First-principles data

Calculations on the (101̄0) surface plane of Zn₆AgZr₂ (space group P6/mmm) (13.1 Å film) with DFT (r2SCAN) yield a mean NN distance of 2.641 Å, a film thickness t from the outermost nuclear positions of 11.07 Å and a shortest interatomic contact of 2.497 Å.

With DFT-LDA, we obtain for Al₄RhMg₂Ge₂ (space group C2/m) a near-Fermi-level density of states (DOS, window half-width ≈ 0.4 eV) of 0.266 states/eV per atom.

Calculations on the (010) surface plane of strontium iodide (space group Pbca) (22.7 Å film) with TM yield a computed min. direct gap of 3.784 eV.

With vdW-DF3-opt2, we obtain for the (0001) surface plane of bismuth sulfide (space group R3̄c) (6.2 Å film) (remark: doubtful: it includes the strain energy of another functional's geometry) a specific surface energy of 0.4 J m⁻².

Calculations on the (010) surface plane of Cu₂LaF₆ (space group C2/m) (6.1 Å film) with DFT (PBEsol) yield a net magnetization of 0.1 Bohr magnetons per atom.

With DFT (r2SCAN), we obtain for Hf2Si (space group I4/mcm) a unit cell dimension a of 6.555 Å and a cell parameter along the c axis of 5.175 Å. When Hf2Si (I4/mcm) is measured, a = 6.48, c = 5.21 Å (tetragonal).

Calculations on the (100) surface plane of GaZnSr (space group Imm2) (4.6 Å film) with PET-OMat-S (machine-learned potential) yield a specific surface energy of 0.6 J m⁻².

With PET-MAD-S 1.6 (machine-learned potential), we obtain for the (100) surface plane of GaCuPt₂ (space group I4/mmm) (7.9 Å film) a specific surface energy of 1.8 J m⁻².